First-principles data

When an O atom (bonded to 1 In and 3 Zn; 2.95 Å from the defect) at an O vacancy holding one H (charge -1; as H on metal; the missing O was bonded to 1 In, 1 Ga and 2 Zn; nearest metals Ga at 1.9 Å, In at 2.2 Å, Zn at 2.2 Å, Zn at 2.7 Å and Zn at 3.6 Å) in a-InGaZnO4 (cooling rate 270 K/ps) is calculated with LAK on r²SCAN geometries (remark: such values missed their lab check; a learned potential made the glass; it may ionize in a larger cell; metals trap two of the electrons, and in HSE06 such forms are almost never as stable as charge +1), the ¹⁷O C_Q is 1.23 MHz.